Relaxed structures from a DFT study of these cases:
- MoF6 adsorbed on a full inhibitor layer of butanal (bound by butanal → C4H7O* + ½ H2; 4.0 per nm²) on bare W(110)
- the reaction MoF6 → MoF5* + F* at a full inhibitor layer of butanal (bound by butanal → C4H7O* + ½ H2; 4.0 per nm²) on bare W(110)
- the reaction [C4H7O]* + MoF6 → F* + [C4H7O]MoF5* at a full inhibitor layer of butanal (bound by butanal → C4H7O* + ½ H2; 4.0 per nm²) on bare W(110)
- MoF6 adsorbed on a full inhibitor layer of butanal (bound by butanal → C4H7O* + ½ H2; 4.0 per nm²), less one molecule per cell, on bare W(110)
- the reaction MoF6 → MoF5* + F* at a full inhibitor layer of butanal (bound by butanal → C4H7O* + ½ H2; 4.0 per nm²), less one molecule per cell, on bare W(110)

They can include metastable forms and reference structures, such as a clean host or a free molecule. Learned potentials proposed many of the starting structures, and made any amorphous part.

A slab (C24F6H42MoO6W84), relaxed in r2SCAN+rVV10 with the first 42 atoms held:
163
Lattice="12.9382 0 0 -5.9863 11.47 0 0 0 27.5" pbc="T T F"
W 3.862 0.273 6
W 11.586 0.819 6
W 6.373 1.365 6
W 1.159 1.912 6
W 8.883 2.458 6
W 3.669 3.004 6
W -1.545 3.55 6
W 6.179 4.096 6
W 0.965 4.643 6
W 8.69 5.189 6
W 3.476 5.735 6
W -1.738 6.281 6
W 5.986 6.827 6
W 0.772 7.374 6
W 8.497 7.92 6
W 3.283 8.466 6
W -1.931 9.012 6
W 5.793 9.558 6
W 0.579 10.104 6
W -4.635 10.651 6
W 3.09 11.197 6
W 0 0 8.235
W 7.724 0.546 8.235
W 2.51 1.092 8.235
W 10.235 1.639 8.235
W 5.021 2.185 8.235
W -0.193 2.731 8.235
W 7.531 3.277 8.235
W 2.317 3.823 8.235
W 10.042 4.37 8.235
W 4.828 4.916 8.235
W -0.386 5.462 8.235
W 7.338 6.008 8.235
W 2.124 6.554 8.235
W -3.09 7.101 8.235
W 4.635 7.647 8.235
W -0.579 8.193 8.235
W 7.145 8.739 8.235
W 1.931 9.285 8.235
W -3.283 9.832 8.235
W 4.441 10.378 8.235
W -0.772 10.924 8.235
W 6.371 1.357 10.41
W -1.547 3.558 10.448
W 8.689 5.182 10.408
W 0.772 7.38 10.449
W -1.934 9.005 10.407
W 3.087 11.204 10.449
W 3.863 0.264 10.491
W 11.585 0.824 10.47
W 1.168 1.895 10.487
W 8.875 2.466 10.472
W 3.654 3 10.511
W 6.179 4.086 10.488
W 0.963 4.648 10.469
W 3.484 5.72 10.487
W -1.747 6.289 10.473
W 5.972 6.825 10.509
W 8.497 7.91 10.489
W 3.28 8.471 10.47
W 5.803 9.544 10.487
W 0.57 10.112 10.474
W -4.65 10.648 10.512
W 10.237 1.636 12.552
W 4.999 2.147 12.639
W 7.535 3.262 12.567
W 2.266 3.822 12.646
W -0.385 5.457 12.554
W 7.316 5.974 12.631
W -3.088 7.084 12.571
W 1.93 9.288 12.556
W -3.301 9.798 12.633
W -0.768 10.91 12.573
W 4.591 7.648 12.651
W 6.907 11.468 12.658
W 7.699 0.544 12.764
W 2.497 1.068 12.843
W -0.205 2.767 12.755
W 10.018 4.366 12.761
W 4.818 4.892 12.826
W 2.114 6.596 12.759
W -0.606 8.186 12.758
W 7.133 8.718 12.833
W 4.429 10.416 12.755
O 1.184 0.401 14.387
C 9.447 0.434 14.443
C -1.174 4.252 14.449
O 3.487 4.258 14.36
C 1.138 8.077 14.428
O 5.824 8.053 14.38
H 10.002 1.403 14.649
C 4.025 1.881 14.64
C 4.442 3.282 14.617
C 6.351 5.675 14.641
C 6.776 7.073 14.63
H 1.657 9.065 14.637
C -4.27 9.496 14.636
C -3.847 10.895 14.642
O 8.092 0.607 14.68
O 10.403 4.401 14.687
H -0.632 5.223 14.669
O -0.224 8.216 14.671
H 2.925 1.889 14.845
C -0.456 3.066 14.941
H 5.264 5.67 14.885
C 1.884 6.923 14.949
H 7.572 9.504 14.854
C 4.176 10.719 14.938
H -1.173 2.343 15.337
H 7.163 3.749 15.256
H 1.179 6.19 15.347
H -3.469 7.569 15.261
H 3.46 9.991 15.324
H 5.127 3.58 15.404
H 7.473 7.366 15.406
H -3.154 11.185 15.426
H 4.8 0.002 15.46
H 8.23 5.101 15.496
H 3.97 7.292 15.495
H 11.988 0.211 15.573
H 5.857 1.368 15.628
H 1.374 4.024 15.558
C 7.182 4.802 15.586
C -3.476 8.617 15.606
H -2.429 8.928 15.583
C 4.803 1.078 15.687
C 0.66 3.291 15.945
C 2.994 7.197 15.973
C 5.282 10.948 15.953
H 1.211 2.352 16.062
H 5.833 10.011 16.081
H 2.807 8.163 16.454
H 3.259 5.145 16.641
F 1.172 9.978 16.646
C 6.747 4.903 17.046
C -3.992 8.704 17.041
C 4.268 1.337 17.094
C 3.057 6.132 17.062
H 7.898 8.399 17.12
H 3.257 0.938 17.219
H 10.172 0.882 17.2
H 5.712 4.584 17.188
H -0.369 4.718 17.226
H 4.22 2.411 17.293
C 0.129 3.747 17.302
C 4.725 11.406 17.3
H 6.819 5.934 17.399
H -3.918 9.729 17.409
F 0.182 7.656 17.494
F -1.271 9.844 17.537
H 2.11 6.083 17.601
H -0.595 3.03 17.697
H 7.382 4.285 17.682
H -3.397 8.076 17.705
H 4.024 10.672 17.705
H 4.904 0.879 17.85
H 3.84 6.369 17.785
H 11.512 0.08 18.03
H 0.938 3.846 18.029
Mo 0.395 9.353 18.233
F 2.085 8.865 18.832
F 0.598 11.049 18.961
F -0.404 8.772 19.794

A slab (C24F6H42MoO6W84), relaxed in r2SCAN+rVV10 with the first 42 atoms held:
163
Lattice="12.9382 0 0 -5.9863 11.47 0 0 0 27.5" pbc="T T F"
W 3.862 0.273 6
W 11.586 0.819 6
W 6.373 1.365 6
W 1.159 1.912 6
W 8.883 2.458 6
W 3.669 3.004 6
W -1.545 3.55 6
W 6.179 4.096 6
W 0.965 4.643 6
W 8.69 5.189 6
W 3.476 5.735 6
W -1.738 6.281 6
W 5.986 6.827 6
W 0.772 7.374 6
W 8.497 7.92 6
W 3.283 8.466 6
W -1.931 9.012 6
W 5.793 9.558 6
W 0.579 10.104 6
W -4.635 10.651 6
W 3.09 11.197 6
W 0 0 8.235
W 7.724 0.546 8.235
W 2.51 1.092 8.235
W 10.235 1.639 8.235
W 5.021 2.185 8.235
W -0.193 2.731 8.235
W 7.531 3.277 8.235
W 2.317 3.823 8.235
W 10.042 4.37 8.235
W 4.828 4.916 8.235
W -0.386 5.462 8.235
W 7.338 6.008 8.235
W 2.124 6.554 8.235
W -3.09 7.101 8.235
W 4.635 7.647 8.235
W -0.579 8.193 8.235
W 7.145 8.739 8.235
W 1.931 9.285 8.235
W -3.283 9.832 8.235
W 4.441 10.378 8.235
W -0.772 10.924 8.235
W 6.369 1.374 10.399
W 8.688 5.18 10.411
W -1.927 9.002 10.403
W 3.863 0.267 10.485
W 11.574 0.839 10.481
W 1.167 1.896 10.483
W 8.89 2.477 10.48
W 3.653 3.006 10.512
W -1.55 3.554 10.459
W 6.182 4.089 10.49
W 0.964 4.652 10.476
W 3.483 5.723 10.485
W -1.74 6.285 10.477
W 5.974 6.825 10.502
W 0.776 7.387 10.46
W 8.503 7.905 10.48
W 3.272 8.479 10.493
W 5.819 9.539 10.466
W 0.573 10.091 10.484
W -4.647 10.648 10.497
W 3.075 11.211 10.455
W 7.657 0.588 12.611
W 10.193 1.585 12.631
W 5.011 2.151 12.637
W 7.532 3.252 12.593
W 2.257 3.808 12.647
W -0.392 5.448 12.563
W 7.313 5.963 12.646
W -3.084 7.077 12.558
W 4.595 7.627 12.631
W 1.919 9.308 12.65
W -3.294 9.79 12.616
W -0.806 10.895 12.559
W 6.931 11.465 12.649
W 4.522 10.422 12.688
W 2.493 1.075 12.823
W -0.218 2.761 12.753
W 10.006 4.366 12.777
W 4.808 4.901 12.836
W 2.119 6.632 12.771
W -0.593 8.192 12.783
W 7.153 8.691 12.815
O 2.128 10.944 14.26
O 1.195 0.373 14.38
O 3.483 4.211 14.364
O 5.804 8.104 14.351
C 3.47 11.414 14.44
C -1.203 4.213 14.454
C 1.1 7.961 14.548
C 4.036 1.844 14.631
C 4.446 3.246 14.632
C 6.311 5.73 14.636
C 6.748 7.123 14.601
C -4.224 9.465 14.617
C -3.829 10.871 14.621
O 10.371 4.371 14.69
H -0.661 5.169 14.704
O -0.287 8.078 14.709
H 2.94 1.838 14.848
H 5.196 5.769 14.781
H 7.62 9.441 14.823
C -0.522 2.998 14.932
H 1.599 8.876 14.914
C 4.385 10.386 14.906
H 9.493 0.92 14.951
C 1.785 6.723 14.956
H 3.859 9.468 15.159
H 11.666 2.306 15.325
H 1.054 5.991 15.304
H -3.452 7.541 15.274
H -1.119 11.397 15.258
H 5.128 3.55 15.42
H 7.434 7.406 15.392
H -3.128 11.167 15.391
H 1.358 3.869 15.537
H -2.38 8.886 15.539
C 4.835 0.974 15.606
H 5.877 1.306 15.589
H 6.98 3.906 15.624
H 3.665 7.551 15.635
C -3.433 8.597 15.595
H 6.407 10.302 15.646
C 6.986 4.985 15.784
H 8.048 5.253 15.792
F 8.172 2.156 15.945
C 0.6 3.189 15.941
C 5.444 10.722 15.932
H 11.58 0.332 15.976
C 2.891 6.864 15.991
H 1.098 2.226 16.087
H 3.376 5.89 16.098
C 4.299 1.044 17.035
C -3.925 8.719 17.037
H 3.264 0.697 17.1
C 6.333 5.354 17.117
H 7.961 8.439 17.137
H -0.4 4.687 17.161
H 5.321 4.946 17.19
H 6.253 6.441 17.218
C 0.09 3.717 17.281
C 2.365 7.33 17.347
H 1.932 8.331 17.283
H 5.069 9.073 17.277
C 5.079 10.167 17.306
F 10.277 1.593 17.412
H 4.326 2.072 17.4
H -3.829 9.749 17.389
H 4.092 10.502 17.624
F 8.003 0.228 17.671
H 4.911 0.442 17.708
H -0.642 3.035 17.716
H 1.591 6.653 17.716
H -3.342 8.08 17.701
Mo 8.501 2.021 17.812
F 8.991 3.813 17.859
H 0.911 3.841 17.992
H 6.907 4.974 17.959
F 6.722 2.5 18.113
H 3.166 7.363 18.089
H 5.805 10.481 18.06
F 8.813 1.819 19.623

A slab (C24F6H42MoO6W84, net moment 0.7 μB), relaxed in r2SCAN+rVV10 with the first 42 atoms held:
163
Lattice="12.9382 0 0 -5.9863 11.47 0 0 0 27.5" pbc="T T F"
W 3.862 0.273 6
W 11.586 0.819 6
W 6.373 1.365 6
W 1.159 1.912 6
W 8.883 2.458 6
W 3.669 3.004 6
W -1.545 3.55 6
W 6.179 4.096 6
W 0.965 4.643 6
W 8.69 5.189 6
W 3.476 5.735 6
W -1.738 6.281 6
W 5.986 6.827 6
W 0.772 7.374 6
W 8.497 7.92 6
W 3.283 8.466 6
W -1.931 9.012 6
W 5.793 9.558 6
W 0.579 10.104 6
W -4.635 10.651 6
W 3.09 11.197 6
W 0 0 8.235
W 7.724 0.546 8.235
W 2.51 1.092 8.235
W 10.235 1.639 8.235
W 5.021 2.185 8.235
W -0.193 2.731 8.235
W 7.531 3.277 8.235
W 2.317 3.823 8.235
W 10.042 4.37 8.235
W 4.828 4.916 8.235
W -0.386 5.462 8.235
W 7.338 6.008 8.235
W 2.124 6.554 8.235
W -3.09 7.101 8.235
W 4.635 7.647 8.235
W -0.579 8.193 8.235
W 7.145 8.739 8.235
W 1.931 9.285 8.235
W -3.283 9.832 8.235
W 4.441 10.378 8.235
W -0.772 10.924 8.235
W 6.371 1.358 10.409
W -1.547 3.558 10.448
W 8.689 5.182 10.408
W 0.772 7.38 10.448
W -1.934 9.005 10.407
W 3.087 11.204 10.448
W 3.864 0.264 10.492
W 11.585 0.824 10.47
W 1.168 1.895 10.488
W 8.874 2.465 10.473
W 3.654 3 10.511
W 6.179 4.086 10.488
W 0.963 4.648 10.469
W 3.484 5.72 10.487
W -1.747 6.289 10.473
W 5.972 6.825 10.51
W 8.497 7.91 10.489
W 3.28 8.471 10.47
W 5.803 9.544 10.488
W 0.57 10.112 10.474
W -4.65 10.648 10.513
W 10.239 1.636 12.551
W 5 2.146 12.639
W 7.535 3.263 12.568
W 2.265 3.822 12.646
W -0.385 5.457 12.554
W 7.316 5.973 12.631
W -3.088 7.085 12.572
W 1.931 9.288 12.556
W -3.3 9.798 12.631
W -0.767 10.91 12.575
W 12.894 -0.001 12.659
W 4.59 7.649 12.652
W 7.699 0.545 12.767
W 2.498 1.069 12.843
W -0.205 2.767 12.756
W 10.018 4.366 12.761
W 4.819 4.892 12.826
W 2.115 6.597 12.758
W -0.607 8.186 12.755
W 7.133 8.718 12.832
W 4.429 10.416 12.756
O 1.187 0.397 14.387
C 9.451 0.435 14.443
C -1.173 4.253 14.449
O 3.486 4.259 14.357
C 1.138 8.076 14.425
O 5.825 8.052 14.377
C 4.023 1.882 14.639
C 4.44 3.283 14.617
C 6.35 5.674 14.641
C 6.776 7.072 14.63
H 1.654 9.067 14.634
C -4.268 9.493 14.635
C -3.845 10.891 14.644
O 8.095 0.612 14.678
H 10.007 1.403 14.651
O 10.404 4.401 14.685
H -0.632 5.225 14.669
O -0.224 8.212 14.664
H 2.923 1.889 14.843
C -0.454 3.068 14.941
H 5.262 5.67 14.885
C 1.889 6.927 14.947
H 7.574 9.501 14.854
C 4.177 10.719 14.938
H -3.465 7.562 15.248
H -1.17 2.344 15.338
H 7.16 3.747 15.253
H 1.187 6.19 15.342
H 3.459 9.992 15.324
H 5.123 3.581 15.405
H 7.473 7.365 15.406
H -3.151 11.18 15.427
H 4.799 0.004 15.465
H 8.228 5.099 15.496
H 3.972 7.307 15.497
H 11.988 0.211 15.578
H 5.853 1.372 15.633
H 1.376 4.027 15.558
C 7.181 4.799 15.585
C -3.473 8.609 15.6
H -2.426 8.922 15.581
C 4.799 1.08 15.689
C 0.662 3.294 15.945
C 2.996 7.205 15.974
C 5.282 10.946 15.955
H 1.213 2.355 16.063
H 5.833 10.008 16.08
H 2.8 8.167 16.458
H 3.266 5.152 16.64
F 1.172 9.98 16.593
C 6.745 4.897 17.045
C -3.987 8.688 17.036
C 4.258 1.34 17.094
C 3.061 6.14 17.061
H 7.904 8.382 17.118
H 3.248 0.94 17.214
H 10.17 0.874 17.207
H 5.71 4.58 17.186
H -0.365 4.723 17.226
H 4.21 2.415 17.292
C 0.131 3.752 17.302
C 4.724 11.398 17.303
H 6.819 5.928 17.4
F 0.163 7.645 17.449
H -3.909 9.711 17.408
F -1.291 9.864 17.485
H 2.113 6.09 17.599
H -0.593 3.035 17.697
H 7.38 4.277 17.679
H -3.387 8.059 17.694
H 4.023 10.663 17.705
H 4.891 0.879 17.85
H 3.84 6.38 17.786
H 11.51 0.07 18.034
H 0.94 3.85 18.028
Mo 0.388 9.345 18.184
F 2.094 8.873 18.801
F 0.611 11.053 18.877
F -0.413 8.713 19.725

A slab (C24F6H42MoO6W84), relaxed in r2SCAN+rVV10 with the first 42 atoms held:
163
Lattice="12.9382 0 0 -5.9863 11.47 0 0 0 27.5" pbc="T T F"
W 3.862 0.273 6
W 11.586 0.819 6
W 6.373 1.365 6
W 1.159 1.912 6
W 8.883 2.458 6
W 3.669 3.004 6
W -1.545 3.55 6
W 6.179 4.096 6
W 0.965 4.643 6
W 8.69 5.189 6
W 3.476 5.735 6
W -1.738 6.281 6
W 5.986 6.827 6
W 0.772 7.374 6
W 8.497 7.92 6
W 3.283 8.466 6
W -1.931 9.012 6
W 5.793 9.558 6
W 0.579 10.104 6
W -4.635 10.651 6
W 3.09 11.197 6
W 0 0 8.235
W 7.724 0.546 8.235
W 2.51 1.092 8.235
W 10.235 1.639 8.235
W 5.021 2.185 8.235
W -0.193 2.731 8.235
W 7.531 3.277 8.235
W 2.317 3.823 8.235
W 10.042 4.37 8.235
W 4.828 4.916 8.235
W -0.386 5.462 8.235
W 7.338 6.008 8.235
W 2.124 6.554 8.235
W -3.09 7.101 8.235
W 4.635 7.647 8.235
W -0.579 8.193 8.235
W 7.145 8.739 8.235
W 1.931 9.285 8.235
W -3.283 9.832 8.235
W 4.441 10.378 8.235
W -0.772 10.924 8.235
W 8.689 5.176 10.408
W 0.762 7.386 10.445
W -1.919 9.04 10.401
W 3.861 0.279 10.494
W 11.586 0.829 10.481
W 6.355 1.326 10.46
W 1.16 1.906 10.48
W 8.881 2.466 10.475
W 3.664 2.998 10.514
W -1.544 3.567 10.461
W 6.186 4.069 10.483
W 0.953 4.652 10.494
W 3.5 5.713 10.47
W -1.75 6.266 10.475
W 5.976 6.821 10.495
W 8.493 7.904 10.467
W 3.278 8.478 10.472
W 5.801 9.546 10.487
W 0.591 10.118 10.461
W -4.657 10.66 10.499
W 3.084 11.2 10.458
W -3.128 7.066 12.544
W -3.297 9.791 12.544
W 10.237 1.649 12.564
W 7.535 3.247 12.566
W 2.272 3.824 12.627
W -0.395 5.496 12.648
W 7.31 5.963 12.624
W 4.605 7.647 12.64
W -0.627 8.208 12.565
W 1.918 9.237 12.607
W 12.915 0.001 12.669
W 7.702 0.5 12.703
W 4.975 2.118 12.706
W 2.194 6.607 12.699
W 4.442 10.407 12.745
W 2.446 1.133 12.814
W -0.217 2.803 12.782
W 10.02 4.376 12.792
W 4.84 4.874 12.814
W 7.124 8.711 12.798
W -0.735 10.868 12.796
O 3.484 4.387 14.334
O -0.213 7.199 14.284
O 1.311 0.27 14.381
C 9.603 0.346 14.401
C 1.125 7.693 14.412
O 5.826 8.063 14.355
H 2.621 2.268 14.521
C -1.213 4.178 14.533
C 4.361 3.324 14.589
C 6.353 5.689 14.633
C 6.775 7.083 14.606
C -4.194 9.358 14.578
C -3.729 10.728 14.553
H 10.024 1.359 14.661
C 3.725 2.006 14.695
O 10.344 4.335 14.708
F -0.774 10.57 14.684
O 8.199 0.383 14.759
H -0.687 5.086 14.881
H 5.269 5.679 14.872
C 2.07 6.702 14.914
H 1.156 8.691 14.899
H 7.669 9.375 14.862
C 4.417 10.719 14.946
C -0.553 2.934 14.967
H -3.4 7.376 15.056
H 1.561 5.795 15.244
H -2.92 10.977 15.219
H 11.64 2.228 15.33
H 7.146 3.791 15.31
H -2.281 8.713 15.274
H 3.76 9.933 15.326
H 5.058 3.563 15.381
H 7.472 7.376 15.384
C -3.324 8.422 15.42
H 8.234 5.131 15.498
H 6.435 11.359 15.488
C 7.183 4.847 15.598
H 3.665 8.004 15.555
H 1.305 3.792 15.653
F 6.421 1.859 15.751
C 3.098 7.148 15.928
C 0.543 3.087 16.005
C 5.504 11.059 15.97
C 3.762 1.376 16.107
H 1.044 2.122 16.117
H 3.823 6.339 16.065
H 4.507 0.585 16.183
H 2.786 0.913 16.259
H 6.071 9.009 16.446
F 8.988 2.235 16.458
H 11.158 0.456 16.551
Mo 7.725 0.85 16.649
C -3.631 8.459 16.916
F 0.597 10.867 16.88
C 5.771 9.926 16.954
H 3.269 3.238 17.134
C 6.745 5.01 17.052
H 8.279 8.168 17.138
H 5.687 4.774 17.183
H 1.781 8.336 17.196
C 3.926 2.372 17.256
H -0.478 4.526 17.276
C 2.465 7.487 17.278
H -3.484 9.471 17.302
H 4.951 2.719 17.363
C -0.004 3.544 17.356
H 6.892 6.04 17.39
H -2.963 7.79 17.461
H 4.871 9.707 17.531
F 3.033 11.25 17.465
H -0.761 2.847 17.724
H 7.32 4.35 17.704
H 1.899 6.635 17.665
H 6.56 10.207 17.656
H 3.229 7.747 18.013
H 0.79 3.612 18.103
F 7.175 1.672 18.24
H 3.656 1.88 18.193

A slab (C24F6H42MoO6W84), relaxed in r2SCAN+rVV10 with the first 42 atoms held:
163
Lattice="12.9382 0 0 -5.9863 11.47 0 0 0 27.5" pbc="T T F"
W 3.862 0.273 6
W 11.586 0.819 6
W 6.373 1.365 6
W 1.159 1.912 6
W 8.883 2.458 6
W 3.669 3.004 6
W -1.545 3.55 6
W 6.179 4.096 6
W 0.965 4.643 6
W 8.69 5.189 6
W 3.476 5.735 6
W -1.738 6.281 6
W 5.986 6.827 6
W 0.772 7.374 6
W 8.497 7.92 6
W 3.283 8.466 6
W -1.931 9.012 6
W 5.793 9.558 6
W 0.579 10.104 6
W -4.635 10.651 6
W 3.09 11.197 6
W 0 0 8.235
W 7.724 0.546 8.235
W 2.51 1.092 8.235
W 10.235 1.639 8.235
W 5.021 2.185 8.235
W -0.193 2.731 8.235
W 7.531 3.277 8.235
W 2.317 3.823 8.235
W 10.042 4.37 8.235
W 4.828 4.916 8.235
W -0.386 5.462 8.235
W 7.338 6.008 8.235
W 2.124 6.554 8.235
W -3.09 7.101 8.235
W 4.635 7.647 8.235
W -0.579 8.193 8.235
W 7.145 8.739 8.235
W 1.931 9.285 8.235
W -3.283 9.832 8.235
W 4.441 10.378 8.235
W -0.772 10.924 8.235
W -1.552 3.558 10.445
W 8.686 5.179 10.409
W 0.777 7.379 10.438
W -1.909 9.029 10.425
W 3.859 0.276 10.496
W 11.582 0.825 10.474
W 6.352 1.327 10.457
W 1.157 1.899 10.477
W 8.874 2.469 10.47
W 3.662 2.996 10.515
W 6.182 4.072 10.487
W 0.961 4.642 10.461
W 3.491 5.721 10.477
W -1.751 6.287 10.463
W 5.978 6.825 10.501
W 8.498 7.905 10.472
W 3.288 8.471 10.463
W 5.803 9.548 10.491
W 0.575 10.103 10.468
W -4.653 10.656 10.504
W 3.081 11.201 10.451
W -0.39 5.456 12.543
W 10.231 1.653 12.559
W 7.527 3.251 12.572
W 2.255 3.841 12.615
W 7.311 5.974 12.627
W -3.092 7.082 12.559
W 4.591 7.659 12.638
W 1.944 9.272 12.562
W -3.3 9.795 12.564
W 12.918 0.015 12.678
W 7.704 0.513 12.698
W 4.965 2.137 12.707
W 2.12 6.6 12.726
W -0.586 8.151 12.725
W 2.444 1.134 12.818
W -0.228 2.762 12.766
W 10.008 4.373 12.762
W 4.832 4.902 12.811
W 7.133 8.708 12.811
W 4.449 10.42 12.752
W -0.734 10.895 12.792
O 3.453 4.432 14.313
O 1.306 0.295 14.394
C 9.603 0.374 14.403
C -1.187 4.281 14.435
C 1.126 8.047 14.443
O 5.814 8.084 14.355
H 2.592 2.312 14.514
C 4.333 3.369 14.581
H -0.625 5.243 14.648
C 6.339 5.713 14.631
C 6.766 7.106 14.607
C -4.214 9.383 14.601
C -3.739 10.75 14.572
H 10.029 1.391 14.653
C 3.693 2.052 14.692
O 10.394 4.466 14.676
O -0.235 8.116 14.657
H 1.622 9.043 14.677
F -0.75 10.777 14.677
O 8.201 0.41 14.759
C -0.505 3.084 14.949
H 5.255 5.712 14.876
C 1.894 6.891 14.918
H 7.646 9.414 14.873
C 4.432 10.76 14.95
H -3.418 7.411 15.111
H -2.931 10.998 15.24
H 7.119 3.812 15.309
H 1.215 6.128 15.307
H -2.313 8.752 15.338
H 3.795 9.951 15.319
H -1.244 2.394 15.358
H 5.02 3.613 15.382
H 7.456 7.397 15.392
H 8.222 5.142 15.487
H 3.693 7.914 15.528
C -3.356 8.458 15.467
H 6.436 11.432 15.504
H 1.356 3.99 15.566
C 7.169 4.867 15.594
F 6.404 1.891 15.741
C 3.003 7.16 15.919
C 0.599 3.307 15.966
H 3.588 6.243 16.044
C 5.507 11.118 15.98
C 3.727 1.432 16.109
H 1.1 2.351 16.141
H 4.469 0.64 16.191
H 2.749 0.973 16.262
F 8.971 2.265 16.45
H 6.085 9.072 16.452
H 11.143 0.511 16.557
Mo 7.707 0.882 16.645
F 0.59 10.901 16.886
C 6.741 5.04 17.05
C -3.689 8.511 16.957
C 5.778 9.986 16.963
H 3.254 3.305 17.13
H -0.419 4.827 17.143
H 5.678 4.828 17.184
H 8.225 8.2 17.171
H 1.899 8.545 17.186
C 3.903 2.433 17.252
C 0.057 3.853 17.287
C 2.457 7.609 17.273
H -3.57 9.531 17.331
H 4.931 2.769 17.354
H 6.913 6.066 17.387
H -3.011 7.866 17.52
H 4.878 9.759 17.535
F 3.022 11.293 17.468
H -0.695 3.181 17.706
H 7.304 4.368 17.699
H 1.78 6.856 17.687
H 6.564 10.268 17.666
H 0.855 3.973 18.023
H 3.265 7.767 17.99
F 7.16 1.71 18.233
H 3.631 1.948 18.192

A slab (C24H42O6W84), relaxed in r2SCAN+rVV10 with the first 42 atoms held:
156
Lattice="12.9382 0 0 -5.9863 11.47 0 0 0 25" pbc="T T F"
W 3.862 0.273 6
W 11.586 0.819 6
W 6.373 1.365 6
W 1.159 1.912 6
W 8.883 2.458 6
W 3.669 3.004 6
W -1.545 3.55 6
W 6.179 4.096 6
W 0.965 4.643 6
W 8.69 5.189 6
W 3.476 5.735 6
W -1.738 6.281 6
W 5.986 6.827 6
W 0.772 7.374 6
W 8.497 7.92 6
W 3.283 8.466 6
W -1.931 9.012 6
W 5.793 9.558 6
W 0.579 10.104 6
W -4.635 10.651 6
W 3.09 11.197 6
W 0 0 8.235
W 7.724 0.546 8.235
W 2.51 1.092 8.235
W 10.235 1.639 8.235
W 5.021 2.185 8.235
W -0.193 2.731 8.235
W 7.531 3.277 8.235
W 2.317 3.823 8.235
W 10.042 4.37 8.235
W 4.828 4.916 8.235
W -0.386 5.462 8.235
W 7.338 6.008 8.235
W 2.124 6.554 8.235
W -3.09 7.101 8.235
W 4.635 7.647 8.235
W -0.579 8.193 8.235
W 7.145 8.739 8.235
W 1.931 9.285 8.235
W -3.283 9.832 8.235
W 4.441 10.378 8.235
W -0.772 10.924 8.235
W 6.369 1.358 10.412
W -1.547 3.558 10.448
W 8.689 5.181 10.409
W 0.771 7.381 10.449
W -1.932 9.005 10.409
W 3.863 0.265 10.493
W 11.585 0.824 10.468
W 1.169 1.898 10.488
W 8.873 2.465 10.472
W 3.654 3 10.514
W 6.179 4.085 10.49
W 0.963 4.648 10.47
W 3.485 5.719 10.485
W -1.747 6.289 10.472
W 5.972 6.824 10.507
W 8.496 7.91 10.486
W 3.281 8.473 10.469
W 5.8 9.545 10.488
W 0.57 10.112 10.475
W -4.648 10.649 10.509
W 3.088 11.203 10.452
W 10.235 1.639 12.548
W 12.897 0.001 12.649
W 7.534 3.26 12.566
W -0.389 5.458 12.554
W 7.313 5.975 12.635
W -3.086 7.083 12.563
W 4.585 7.642 12.644
W 1.936 9.282 12.556
W -3.309 9.8 12.631
W -0.768 10.907 12.572
W 5 2.15 12.653
W 2.277 3.821 12.651
W 7.695 0.536 12.764
W 2.497 1.071 12.846
W -0.203 2.767 12.753
W 10.015 4.365 12.765
W 4.815 4.893 12.83
W 2.112 6.59 12.752
W -0.604 8.188 12.76
W 7.133 8.715 12.825
W 4.443 10.418 12.768
O 1.173 0.403 14.39
C 9.453 0.441 14.415
C -1.174 4.247 14.443
O 3.501 4.245 14.382
C 1.141 8.075 14.442
O 5.804 8.076 14.367
H 9.976 1.433 14.618
C 4.456 3.265 14.64
C 6.352 5.707 14.642
C 6.768 7.108 14.616
C -4.28 9.494 14.638
C -3.855 10.894 14.626
O 8.097 0.572 14.688
C 4.019 1.87 14.675
O 10.404 4.393 14.696
H -0.637 5.224 14.655
O -0.218 8.232 14.693
H 1.691 9.044 14.659
H 2.907 1.923 14.807
C -0.439 3.07 14.938
H 5.261 5.702 14.873
C 1.857 6.886 14.936
H 7.574 9.494 14.891
C 4.223 10.771 14.959
H 4.985 0.008 15.278
H -1.141 2.333 15.335
H 1.135 6.167 15.332
H -3.457 7.573 15.257
H 3.518 10.03 15.348
H 5.154 3.577 15.405
H 7.16 3.818 15.351
H 7.454 7.409 15.402
H -3.165 11.178 15.408
H 1.389 4.047 15.536
H 8.218 5.177 15.549
H -2.39 8.928 15.47
C 7.169 4.879 15.633
H 3.677 7.852 15.571
C -3.435 8.628 15.578
H 6.216 11.408 15.592
C 4.668 0.958 15.738
H 6.645 1.861 15.856
C 0.674 3.322 15.938
C 2.968 7.107 15.944
H 3.53 6.172 16.05
C 5.264 11.103 16.032
H 1.228 2.388 16.08
H 3.905 0.695 16.48
C 5.843 1.535 16.514
H 5.804 9.049 16.488
H 10.896 0.499 16.61
C -3.843 8.735 17.046
C 5.484 9.953 17.008
H 5.53 2.366 17.15
C 6.695 5.056 17.074
H 6.261 0.762 17.161
H -0.401 4.757 17.168
H 5.647 4.769 17.193
H 8.072 8.391 17.213
H 1.903 8.49 17.24
C 0.142 3.814 17.284
C 2.431 7.534 17.309
H 6.779 6.102 17.381
H -3.792 9.773 17.385
H 4.555 9.716 17.534
H -0.55 3.089 17.719
H 1.724 6.796 17.696
H -3.177 8.142 17.676
H 7.293 4.455 17.762
H 6.237 10.211 17.756
H 0.954 3.98 17.997
H 3.237 7.646 18.038
